Simulation summary

ordered Sc0.5Al0.5N in Pmc21, zirconium incorporated on the scandium sublattice, in the growth limit that most favours this defect by r²SCAN with HSE06 band edges -> E_f(q = +1, EF = E_VBM) -2.08 eV, E_f(q = -1, EF = E_VBM) 5.58 eV
Li2Y5In9 in P4/nmm, neutral indium-site vacancy, Wyckoff 2c, x = 0.25, y = 0.25, z = 0.88, indium-rich by r²SCAN -> ΔEf without atomic relaxation 1.32 eV
zinc-blende GaSb in F-43m, Zn on Ga's site next to a vacancy of Sb by HSE06 (remark: v_Sb can rearrange into a lower defect) -> pairing energy (Zn_Ga⁻¹ + V_Sb⁺¹ + 2 h⁺ ⇌ (Zn_Ga-V_Sb)⁺², isolated defects minus complex) 0.82 eV, pairing energy (Zn_Ga⁻¹ + V_Sb⁺¹ ⇌ (Zn_Ga-V_Sb)⁰, isolated defects minus complex) 0.62 eV
BaSb3 in C2/m, paired Ba-on-Sb and Sb-on-Ba antisites, charge: 0 by r²SCAN+rVV10 -> energy required to interchange two atoms on nearby lattice sites 1.85 eV